First-principles data

Formula  Space group  System  Functional  Remark  Result
Pd₂Si  P6̄2m  point defect Hf_{Pd}, lowest-energy inequivalent site, rich limits bounded by the elemental phases or spontaneous vacancy formation, competing compounds not considered  PBEsol on r2SCAN geometries  not checked against measurements; the whole cell distorts, so it may depend on the cell's size  solution energy (Pd-rich, Hf from bulk Hf) -0.12 eV; solution energy (Si-rich, Hf from bulk Hf) -1.27 eV
TiSi₂  Cmcm  point defect Sb_{Ti}  r2SCAN meta-GGA  not checked against measurements  solution energy (against bulk Sb and bulk Ti) 6.74 eV
Ti2AlC  P63/mmc  Cl trapped at a vacancy of Al, Cl next to 6 Ti and 6 Al, including the vacancy's formation, Cl taken from HCl with release of H2, removed Al referred to the pure element  r2SCAN meta-GGA  not checked against measurements  solution energy (without zero-point energy) 1.10 eV; solution energy (with zero-point energy) 1.08 eV
IrO2  P42/mnm  Sc on Ir's site, rich limits set by the pure elements or spontaneous vacancies, ignoring other compounds  PBEsol on r2SCAN geometries  not checked against measurements  solution energy (Ir-rich, Sc from bulk Sc) -6.50 eV; solution energy (O-rich, Sc from bulk Sc) -9.16 eV